Computed values

According to LAK on r²SCAN geometries, an O atom (bonded to 1 Ga and 2 Zn; 3.08 Å from the defect) at an O vacancy (charge +2; the missing O was bonded to 1 In and 2 Ga; nearest metals In at 2.1 Å, Ga at 2.6 Å, Ga at 2.6 Å, In at 3.3 Å and Zn at 3.4 Å) in InGaZnO4 in a low-density amorphous state at 5.53 g/cm³ (remark: such values missed their lab check; a learned potential made the glass) has a ¹⁷O C_Q of 5.18 MHz.